Calculated properties

* proton-transfer transition state of the gas-phase ligand exchange TaF5 + CH3CH(CH3)OH → Ta(CH3CH(CH3)O)F4 + HF, on the singlet surface: ωB97X-D3(BJ) imaginary frequency magnitude 271 cm⁻¹, net charge of the first reactant fragment from Hirshfeld population analysis -0.11 e
* the transition state of the gas-phase reaction HfCl4 + Si(OH)(NH2)3 → Hf(OSi(NH2)3)Cl3 + HCl, singlet path; second reactant: a molecular model of a silanol on nitride; surface modeled: silicon nitride: ωB97X-D3(BJ) (remark: another of the model's groups binds in the highest saddle, which may lie too low) imaginary frequency magnitude 332 cm⁻¹, length of the additional Hf-N bond between the two reactants 2.39 Å, Mayer bond index of the additional Hf–N bond joining the two reactants 0.43, net charge of the first reactant fragment from Hirshfeld population analysis -0.15 e
* transition state for HfI4 + C6H5OH → Hf(OC6H5)I3 + HI in the gas phase, singlet path; second reactant: a molecular model of a phenolic hydroxyl; surface modeled: an oxidised carbon mask, or a resist: ωB97X-D3(BJ) imaginary frequency magnitude 694 cm⁻¹, net charge of the first reactant fragment from Hirshfeld population analysis 0.02 e
* transition state of the gas-phase reaction HfCl4 + SiH3OSiOSiH3 → Hf(SiCl(OSiH3)2)Cl3, singlet path, step 2 of 2; second reactant: a molecular model of a twofold Si, which is a silylene; surface modeled: silica: ωB97X-D3(BJ) imaginary frequency magnitude 39 cm⁻¹, net charge of the first reactant fragment from Hirshfeld population analysis 0.01 e
* MoO2F2 + SiH4 → MoO(SiH3)(OH)F2 addition transition state in the gas phase, on the singlet surface: ωB97X-D3(BJ) imaginary frequency magnitude 1498 cm⁻¹, length of the additional Mo-H bond between the two reactants 1.86 Å, Mayer bond index of the additional Mo–H bond joining the two reactants 0.25, net charge of the first reactant fragment from Hirshfeld population analysis -0.13 e
* TS of the ligand exchange SiCl(CH3)3(g) + BH3(g) → SiH(CH3)3(g) + BH2Cl(g), on the singlet surface: ωB97X-D3(BJ) imaginary frequency magnitude 232 cm⁻¹, length of the additional Si-B bond between the two reactants 2.47 Å, Mayer bond index of the additional Si–B bond joining the two reactants 0.18, net charge of the first reactant fragment from Hirshfeld population analysis 0.21 e
* gas-phase ZrF4 + CH3 → ZrF3 + CH3F abstraction transition state, reaction path with spin multiplicity 2: ωB97X-D3(BJ) imaginary frequency magnitude 1121 cm⁻¹, length of the additional Zr-C bond between the two reactants 3.42 Å, Mayer bond index of the additional Zr–C bond joining the two reactants 0.34, net charge of the first reactant fragment from Hirshfeld population analysis -0.21 e, net spin population on the first reactant fragment 0.66
* transition state of the gas-phase abstraction Ru(PhEt)(chd) + OH → Ru(cyclo[C(CH2CH2)CHCHCHCHCH])(chd) + H2O, doublet path; PhEt: ethylbenzene, chd: 1,3-cyclohexadiene: ωB97X-D3(BJ) imaginary frequency magnitude 1044 cm⁻¹, net charge of the first reactant fragment from Hirshfeld population analysis 0.14 e, net spin population on the first reactant fragment 0.39
* transition state for the gas-phase protolysis reaction Ga(CH3)3 + N2H4 → Ga(NH2NH)(CH3)2 + CH4, on the singlet surface: ωB97X-D3(BJ) imaginary frequency magnitude 1550 cm⁻¹, length of the additional Ga-H bond between the two reactants 1.86 Å, Mayer bond index of the additional Ga–H bond joining the two reactants 0.15, net charge of the first reactant fragment from Hirshfeld population analysis 0.01 e
* the transition state of the gas-phase oxidative addition MoCp2 + CH4 → MoH(CH3)Cp2, singlet path: ωB97X-D3(BJ) imaginary frequency magnitude 872 cm⁻¹, net charge of the first reactant fragment from Hirshfeld population analysis 0.07 e
* TS of the ligand exchange SiH2I2(g) + SiH2Cl2(g) → SiHClI2(g) + SiH3Cl(g), on the singlet surface: ωB97X-D3(BJ) imaginary frequency magnitude 146 cm⁻¹, Si-Si bond length for the extra bond linking the two reactants 2.87 Å, Si-Si Mayer index, additional bond between the reaction partners 0.20, net charge of the first reactant fragment from Hirshfeld population analysis 0.07 e
* transition state of the gas-phase ligand exchange Pt(MeCp)(CH3)3 + SiH2Cl2 → PtH(MeCp)(CH3)2 + SiHCl2CH3, on the singlet surface: ωB97X-D3(BJ) imaginary frequency magnitude 58 cm⁻¹, length of the additional Pt-Si bond between the two reactants 2.42 Å, Mayer bond index of the additional Pt–Si bond joining the two reactants 0.53, net charge of the first reactant fragment from Hirshfeld population analysis 0.00 e
* transition state for the gas-phase protolysis reaction Al(CH3)3 + HCl → Al(CH3)2Cl + CH4, on the singlet surface: ωB97X-D3(BJ) imaginary frequency magnitude 574 cm⁻¹, net charge of the first reactant fragment from Hirshfeld population analysis -0.04 e
* activated complex of the gas-phase reaction in which SiH2Cl2 silylates RhCl(PF3)2 to yield Rh(SiHCl2)(PF3)2 and HCl, singlet PES, step 2/2: ωB97X-D3(BJ) imaginary frequency magnitude 643 cm⁻¹, length of the additional Rh-H bond between the two reactants 1.62 Å, Mayer bond index of the additional Rh–H bond joining the two reactants 0.56, net charge of the first reactant fragment from Hirshfeld population analysis 0.13 e
* transition state of the gas-phase abstraction Pt(MeCp)(CH3)3 + H → Pt(cyclo[C(CH2)CHCHCHCH])(CH3)3 + H2, reaction path with spin multiplicity 2: ωB97X-D3(BJ) imaginary frequency magnitude 1534 cm⁻¹, net charge of the first reactant fragment from Hirshfeld population analysis 0.03 e, net spin population on the first reactant fragment 0.55
* transition state for the gas-phase protolysis reaction HfCl4 + CH3OH → Hf(CH3O)Cl3 + HCl, on the singlet surface: ωB97X-D3(BJ) imaginary frequency magnitude 354 cm⁻¹, net charge of the first reactant fragment from Hirshfeld population analysis -0.03 e
* transition structure for the gas-phase addition of SiCl3(CH2CH2CH3) to the OSiH2OSiH2OSiH2 ring to form SiCl2(CH2CH2CH3)(OSiH2OSiH2OSiH2Cl), singlet path; second reactant: a molecular model of a siloxane ring of three Si; surface modeled: silica: ωB97X-D3(BJ) imaginary frequency magnitude 147 cm⁻¹, net charge of the first reactant fragment from Hirshfeld population analysis 0.03 e
* the transition state of the gas-phase reaction SiCl3(CH2CH2CH3) + SiF(OH)(OSiH3)2 → SiCl2(CH2CH2CH3)(OSiF(OSiH3)2) + HCl, singlet path; second reactant: a molecular model of a silanol beside a fluoride; surface modeled: silica: ωB97X-D3(BJ) imaginary frequency magnitude 246 cm⁻¹, net charge of the first reactant fragment from Hirshfeld population analysis -0.08 e
* transition state for the gas-phase protolysis reaction Rh(CH2CHCH2)3 + HCl → Rh(CH2CHCH2)2Cl + CH3CHCH2, on the singlet surface: ωB97X-D3(BJ) imaginary frequency magnitude 1097 cm⁻¹, net charge of the first reactant fragment from Hirshfeld population analysis 0.37 e
* the transition state of the gas-phase abstraction CuCl + SiH3 → Cu + SiH3Cl, doublet path: ωB97X-D3(BJ) imaginary frequency magnitude 266 cm⁻¹, length of the additional Cu-Si bond between the two reactants 2.42 Å, Mayer bond index of the additional Cu–Si bond joining the two reactants 0.61, net charge of the first reactant fragment from Hirshfeld population analysis 0.03 e, net spin population on the first reactant fragment 0.73
* transition state of the gas-phase oxidative addition Rh(MeCp) + H2O → RhH(MeCp)(OH), triplet pathway: ωB97X-D3(BJ) imaginary frequency magnitude 1101 cm⁻¹, net charge of the first reactant fragment from Hirshfeld population analysis 0.15 e, net spin population on the first reactant fragment 1.76
* transition state of the gas-phase oxygen transfer RhCl3 + N2O → RhOCl3 + N2, on the singlet surface: ωB97X-D3(BJ) imaginary frequency magnitude 725 cm⁻¹, net charge of the first reactant fragment from Hirshfeld population analysis -0.04 e
* OsO4 + BH3 → OsH(O)3(BH2O) addition transition state in the gas phase, singlet PES, step 2/2: ωB97X-D3(BJ) imaginary frequency magnitude 241 cm⁻¹, length of the additional Os-B bond between the two reactants 2.65 Å, Mayer bond index of the additional Os–B bond joining the two reactants 0.17, net charge of the first reactant fragment from Hirshfeld population analysis -0.06 e
* the transition state of the gas-phase reaction C6H5NH2 + cyclo[CH2SiH2CH2SiH2] → C6H5NHSiH2CH2SiH2CH3, singlet path; second reactant: a molecular model of a carbosilane ring of two Si; surface modeled: a low-k organosilicate: ωB97X-D3(BJ) imaginary frequency magnitude 353 cm⁻¹, net charge of the first reactant fragment from Hirshfeld population analysis 0.33 e